tetragonal Cs3KS2 (space group P-4m2, #115), Bi-for-S substitution, 1 in every 8 substituted by MACE-MPA-0+D3(BJ) (machine-learned potential) -> substitution energy 2.7 eV